DFT results

formula	system	functional	remark	core-level C 1s binding-energy shift (relative to C bonded to 2 H, O and C in gaseous BuOH) [eV]	initial-state part of the C 1s shift (relative to C bonded to 2 H, O and C in gaseous BuOH) [eV]	final-state (screening) part of the C 1s shift (relative to C bonded to 2 H, O and C in gaseous BuOH) [eV]
α-cristobalite SiO2(101) surface with 4.9 single silanol groups per nm²	C atom (in a molecule with no bond to the surface; bonded to 2 H, O and C) of intact adsorbed BuOH, areal coverage of 0.61 per square nanometer	r²SCAN ΔSCF on r²SCAN+rVV10 geometries	not checked against measurements	0.19	0.88	-0.69